- amorphous InGaZnO4 of low density (4.75 g/cm³), In atom (bonded to 5 O; to 4 O without the defect; 2.65 Å from the defect) at interstitial H (charge -1; as a hydroxyl; nearest metals Zn at 2.4 Å, In at 2.7 Å, In at 2.8 Å, Zn at 2.9 Å and In at 2.9 Å): LAK on r2SCAN geometries (remark: such values missed their lab check, which had only other elements; a learned potential made the glass; metals trap two of the electrons, and in HSE06 such forms are almost never as stable as charge +1; includes a lasting rearrangement of the glass) ¹¹⁵In nuclear quadrupole coupling constant (C_Q) 73 MHz